Simulation summary

Calculations on atomic H adsorbed on Si-terminated tetragonal MoSi2(112) precovered with 6.5 Br per nm² (1.24 nm² cell) with rev-vdW-DF2 (remark: this method missed its lab check on clean surfaces; the surface itself rearranges; the layer has a lower arrangement that the search missed) yield a formation energy with H₂(g) as the reference state of -0.18 eV and a change in adsorption energy relative to the clean surface (positive = weaker binding) of 0.35 eV.